Simulation summary

According to r²SCAN+rVV10, layered hexagonal phase of Al0.75Sc0.25N with a boron cation fraction of 8.33%, constrained to stay flat (clamped to the wurtzite phase's (0001) plane at 0% biaxial strain, one quasi-random Al32Sc12B4N48 cell) has a mean Al charge state from Bader partitioning, positive for electron loss of 2.51 e, a mean B charge state from Bader partitioning, positive for electron loss of 2.27 e, a mean Sc charge state from Bader partitioning, positive for electron loss of 1.86 e and a mean N charge state from Bader partitioning, positive for electron loss of -2.33 e.
According to a collision-limit estimate on ωB97M-V//PBE0-D3(BJ), the gas-phase reaction V(NCO)4 → V(NCO)3 + NCO (remark: not checked against measurements; unsure, as CCSD(T) disagrees) has a log10 of the upper limit to the high-pressure-limit rate constant (s⁻¹) at 200 °C of -14.6, a log10 of the upper limit to the high-pressure-limit rate constant (s⁻¹) at 300 °C of -8.9 and a log10 of the upper limit to the high-pressure-limit rate constant (s⁻¹) at 400 °C of -4.8.
At the r²SCAN-D4//ωB97X-D3(BJ) level, the gas-phase ion-pair formation e⁻ + ZrCp(OH)3 → Zr(OH)3⁺ + Cp⁻ + e⁻ (remark: not checked against measurements) shows a thermochemical threshold at 0 K of 8.43 eV.
According to HISS, a Ge vacancy near the SiO2/strained Si0.75Ge0.25(001) interface (in-plane lattice parameter of Si) (0.5 Å into the Si0.75Ge0.25 from interface 1, at a site bonded to 1 Ge + 3 Si, Fermi level at the VBM of Si0.75Ge0.25, against Ge) (remark: one site in one model; not checked against measurements) has a ΔH_f (q = -1) of 2.55 eV.
According to RPBE on rescaled r²SCAN geometries, an unsupported (111) film with a thickness of 1.15 nm, made of Al (Fm-3m) (5 atomic layers, with 7.3 F atoms/nm² adsorbed in an ordered layer on the top face) (remark: not checked against measurements) has an E_ads per F atom (vs. ½ F2, negative = exothermic, ZPE excluded) of -3.82 eV.
According to r²SCAN+rVV10, clean amorphous InGaZnO4 with adsorbed SF6 (coverage 0.86 per nm², intact) (remark: one small patch, and a learned potential made the glass) has a shortest F-Zn bond length between adsorbate and surface of 2.39 angstrom and a largest Δd(S-F) on adsorption of 0.036 angstrom.
According to ωB97M-V with measured sublimation enthalpies, the reaction 4 Zn(C2H5)2(g) + MoI4(g) → Mo(s) + 4 Zn(C2H5)I(g) + 4 C2H4(g) + 2 H2(g) (remark: this method missed its lab check) has a change in enthalpy on reaction, ΔH, at 298 K of -2.08 eV.
At the r²SCAN on r²SCAN+rVV10 geometries level, a C atom (in C10H31N5Ta, which has no bond to the surface; bonded to 3 H and N; one of 10 alike) of reacted Ta(NMe2)5 (turned into C10H31N5Ta (with H from the slab, with no bond to the surface)) on H-covered Ru(0001) (θ = 1 ML, fcc sites) (coverage 0.99 per nm²) (remark: other products may be lower) shows an initial-state Bader charge of C (no core hole) of 0.32 e and a range of initial-state C 1s core-level shifts among like atoms (max − min) of 0.90 eV.
According to hybrid DFT (HSE06), Ga-site Mg in beta-Ga2O3 (C2/m) (charge +1, spin 1, on the Ga site with 6 O at a mean 2.00 Å, about C1 symmetry, nucleus: O with 2 Ga at 1.90 Å and 1 Mg at 2.07 Å, 3.0 Å from the atom with the most spin) has a N_p↑ − N_p↓ in the atom's PAW sphere of 0.479 electrons.
At the DFT (r2SCAN) level, an O atom (bonded to 1 In, 1 Ga and 1 Zn; to 1 In and 2 Zn without the defect; 1.80 Å from the defect) at an O vacancy (charge +2; the missing O was bonded to 2 Ga and 1 Zn; nearest metals Ga at 1.8 Å, Zn at 2.0 Å, Ga at 2.7 Å, Zn at 3.0 Å and Zn at 3.5 Å) in a-InGaZnO (In:Ga:Zn = 1:3:6) (remark: such values missed their lab check; a learned potential made the glass; includes a lasting rearrangement of the glass) shows a ¹⁷O QCC (C_Q) of 5.79 MHz and a η (EFG) of 0.66.
According to RPBE//r²SCAN+rVV10, the reaction HCl(g) → Cl(surface) + 1/2 H2(g) on initially bare Ir(111), after adsorbing 7.9 Cl per nm² (0.76 nm² cell) (remark: r2SCAN+rVV10 missed its lab check) has an average ΔE of reaction over the coverage range from zero to the present coverage of -0.16 eV.
At the r²SCAN-D4//ωB97X-D3(BJ) level, gaseous Ru(OMe)2 (name: dimethoxoruthenium) shows a triplet–quintet electronic energy gap, E(triplet) − E(quintet) of 0.39 eV.
According to rev-vdW-DF2, CH3NH adsorbed on the Al-terminated θ-CuAl2(001) surface (remark: this method missed its lab check) has a reaction energy to form it from the gases CH4, NH3 and H2 of -0.27 eV.
At the B2GP-PLYP-D3(BJ)//ωB97X-D3(BJ) level, the gas-phase dissociative electron attachment e⁻ + OsMe → Os⁻ + CH3 (remark: not checked against measurements) shows a thermochemical threshold at 0 K of 1.59 eV.
At the hybrid DFT (HSE06) level, Zn-site As in ZnSe shows an emission FWHM at 300 K for hole capture in charge state 0 of 0.49 eV.
At the harmonic transition-state theory on rev-vdW-DF2 level, the reaction EtCpH* → (EtCp)* + H* on Ni/Si-terminated NiSi(111) (EtCpH: 1-ethylcyclopentadiene) (remark: this method missed its lab check on barriers) shows a 200 °C forward rate constant, log10(k/s⁻¹) of 7.8, a 300 °C forward rate constant, log10(k/s⁻¹) of 8.7, a 400 °C forward rate constant, log10(k/s⁻¹) of 9.4, a log10 k_b (s⁻¹ per site, unit coverages) at 300 °C of 3.4 and a log10 of the reaction probability per gas-surface collision at 300 °C of 0.0.
According to HISS, the F–vacancy complex (F_N–V_Ga) in GaN (net spin 1 μB at charge 0 and 0 μB at charge -1) (remark: this method missed its lab check) has a charge-state transition level (0/1−) referenced to the VBM of 1.97 eV and a charge-state transition level (0/1−) under the CBM of 2.09 eV.
According to HSE06 on r²SCAN geometries, an In atom (bonded to 6 O; to 5 O without the defect; 2.71 Å from the defect) at an O vacancy holding two H (charge +2; as one H on metal and a hydroxyl; the missing O was bonded to 3 In and 1 Zn; nearest metals In at 2.0 Å, In at 2.5 Å, In at 2.6 Å, Zn at 2.6 Å and In at 3.6 Å) in a-InGaZnO (In:Ga:Zn = 5:1:3) (remark: such values missed their lab check, which had only other elements; a learned potential made the glass) has a C_Q(¹¹⁵In) of 82 MHz.
According to DFT (r2SCAN), W substituting for Al at the (110) antiphase boundary in AlRu (Pm-3m) (with a shift of 1/2[1-11], after sliding sideways from the ideal structure) has a QTAIM charge of W in the site adjacent to the fault plane of 0.67 e, a d_NN(W), site closest to fault plane of 2.536 angstrom, a d_NN(W) far from the fault of 2.593 angstrom and a relaxation volume far from the fault of 3.4 Å³.
According to r²SCAN+rVV10, gallium-doped HfO2 in the polar Pca2_1 phase, Ga on 18.8% of cation sites with compensating V_O on 4.69% of O sites (stress-free, one quasi-random Hf26Ga6O61 cell, lowest unconstrained path found for polarization reversal in 32 formula units) (remark: not checked against measurements) has a polarization switching barrier of 72.8 meV per formula unit.
According to hybrid DFT (HSE06), C on O's site in a stack of monoclinic HfO2(001) between TaC(001) electrodes (1.3 Å from the electrode's outer plane at interface 1, at a site bonded to 2 Hf + 1 Ta, 7.5×10¹³ per cm²) (remark: one site in one model; the defect moves or rebonds away from this site) has a number of electrons the electrode gains from the defect, from Bader analysis of -0.13 and a QTAIM atomic charge of C of -1.20 e.
At the ωB97M-V//ωB97X-D3(BJ) level, the gas-phase dissociation InHMeCl⁺ → InHCl⁺ + CH3 (remark: not checked against measurements) shows a fragmentation energy at 0 K of 0.78 eV.
At the transition-state theory with Eckart tunneling on r²SCAN-D4//ωB97X-D3(BJ) level, the gas-phase silylation Ir(Me-amd)(CO)2 + SiH4 → Ir(SiH3)(CO)2 + HMe-amd (HMe-amd: N,N'-dimethylacetamidine, Me-amd: N,N'-dimethylacetamidinate) (remark: not checked against measurements) shows a log₁₀ of the second-order rate constant (cm³ molecule⁻¹ s⁻¹) in the infinite-pressure limit at 100 °C of -23.1, a log₁₀ of the second-order rate constant (cm³ molecule⁻¹ s⁻¹) in the infinite-pressure limit at 200 °C of -19.6, a log₁₀ of the second-order rate constant (cm³ molecule⁻¹ s⁻¹) in the infinite-pressure limit at 300 °C of -17.8 and a log₁₀ of the second-order rate constant (cm³ molecule⁻¹ s⁻¹) in the infinite-pressure limit at 400 °C of -17.1.
According to r²SCAN with a full core hole, an O atom (neighbours Ga at 1.86 Å (which has 4 O), Ga at 1.88 Å (4 O), In at 2.43 Å (6 O)) in amorphous In-Ga oxide (In:Ga = 3:1) (defect-free, quenched sample 2, 1 eV broadening, energy scale calibrated to ZnO's measured peak) (remark: such values missed their lab check; a learned potential made the glass) has an O K-edge absorption threshold (taken at a cross-section of 0.25 Mb) of 531.88 eV, an O K-edge XAS centroid (528–548 eV) of 538.30 eV, an oxygen K-edge absorption peak energy (1st of 2 peaks) of 534.2 eV and an energy position of oxygen K-edge XANES peak 2 of 2 of 539.1 eV.
At the HSE06 ΔSCF on r²SCAN+rVV10 geometries level, a Mo atom (in C6H16MoN3; bonded to 3 N, and to O of the surface) of the adsorbed product of the step O-Mo(NtBu)2(NMe2)* → O-Mo(NtBu)(NMe2)(NH)* + Me2C=CH2 (earlier: Mo(NtBu)2(NMe2)2 binds at O-H and loses NMe2 as HNMe2) on α-cristobalite SiO2(101) with 4.9 single silanols per nm² (coverage 0.61 per nm²) (remark: not checked against measurements; the product may have lower forms; less sure for a transition metal in a compound) shows a core-level Mo 3d5/2 binding-energy shift (relative to Mo bonded to 4 N in gaseous Mo(NtBu)2(NMe2)2) of 1.39 eV.
At the PBE0-D3(BJ)//ωB97X-D3(BJ) level, the gas-phase ion-pair formation e⁻ + Hacac → CH3C(CH)OH⁻ + CH3CO⁺ + e⁻ (parent molecule: acetylacetone (enol)) (remark: not checked against measurements) shows a thermochemical threshold at 0 K of 10.79 eV.
According to DFT (r2SCAN), Pca2_1 ZrO2:(Y,Ti) with 6.25% Y and 3.12% Ti on the cation sublattice and 1.56% charge-compensating V_O on the O sublattice (stress-free, one quasi-random Zr29Y2TiO63 cell, single domain, axis 1 the long one and 3 along the polarization as counted from fluorite) (remark: not checked against measurements; functionals disagree widely) has a piezoelectric modulus e33 of -1.60 C m⁻².
According to HISS, Zr-site Rh in baddeleyite (ZrO2) (net spin 1 μB at charge -4 and 0 μB at charge -5, in a metastable form at charge -4) (remark: one charge is never the lowest (negative U); it has rearranged away from the named sites; this method missed its lab check) has a charge-state transition level (4−/5−) referenced to the VBM of 5.33 eV and a charge-state transition level (4−/5−) under the CBM of 0.81 eV.
At the RPBE-D3//r²SCAN+rVV10 level, GaEt3 adsorbed on Si0.5Ge0.5(100)-(2×1), with one Cl on each dimer atom (coverage 0.82 per nm², reacted: split into GaC4H10Cl (with Cl from the surface, on Cl) and C2H5 (on Ge), 1 Ga-C bond opened) (remark: not checked against measurements; one random arrangement of the alloy; other products may be lower) shows a reactive adsorption energy from the gas (negative if exothermic) of -1.22 eV.
At the DFT (r2SCAN) level, an H atom (neighbours Zn at 1.76 Å (which has 4 O), Zn at 1.78 Å (3 O); nearest O at 2.35 and 2.64 Å) with the most spin in its sphere at interstitial H (charge 0; as H on metal; nearest metals Zn at 1.8 Å, Zn at 1.8 Å, In at 3.0 Å, In at 3.1 Å and Zn at 3.2 Å) in amorphous In-Zn oxide (In:Zn = 1:2) (remark: a learned potential made the glass; the structure isn't a minimum in HSE06; this form is never the stable one in HSE06) shows a s-like net spin within the atom's PAW radius of 0.172 electrons.
At the LAK on r²SCAN geometries level, an O atom (bonded to 3 In and 1 Zn; to 2 In, 1 Ga and 1 Zn without the defect; 3.37 Å from the defect) at interstitial H (charge +1; as a hydroxyl; nearest metals Zn at 2.4 Å, Zn at 2.4 Å, In at 2.7 Å, In at 2.8 Å and In at 2.8 Å) in amorphous In-Ga-Zn oxide (In:Ga:Zn = 2:1:3) (remark: such values missed their lab check; a learned potential made the glass) shows a ¹⁷O QCC (C_Q) of 1.31 MHz.
According to r²SCAN-D4//ωB97X-D3(BJ), the gas-phase dissociation MoCp2H2 → MoCpH2 + Cp (remark: not checked against measurements) has a BDE at 0 K of 4.77 eV.